DFT results

Within r2SCAN, AlY2LaO6 (Cmc2_1) is found to have a density of 5.28 g/cm³, an energy above competing phases of 52 meV/atom and a cohesive energy of 6.97 eV/atom.